DFT results

crystal; symmetry; system; functional; result
Hf2Pd2AlSb; I-42d; C on Sb's site, in the growth that favours it most; r2SCAN with HSE06 band edges; E_form (EF at midgap) 6.27 eV
CuSr2O2Br; R-3m, rhombohedral; substitutional Mg impurity at the Cu site; HSE06; "(+1/0) charge transition level above the VBM 2.74 eV; donor ionization energy (+1/0) 1.44 eV; acceptor ionization energy (0/-1) 3.70 eV; (0/-1) charge transition level below the CBM 0.48 eV"